First-principles data

Calculations on (111) cleavage with Zn replacing Cu atoms at the fracture plane in copper (space group Fm3̄m, cubic) (Zn areal density 4.52 nm⁻², i.e. 1 per 4 in-plane primitive cells, uncharged cell, interlayer spacing 2.06 Å at the cut) with r2SCAN (remark: not checked against measurements) yield a change in the rigid work of separation per Zn atom (from the pure crystal's) of -0.25 eV, a peak traction (in rigid separation) of 20.9 GPa and a relative change in the peak traction (from the pure crystal's) of -5.8 %.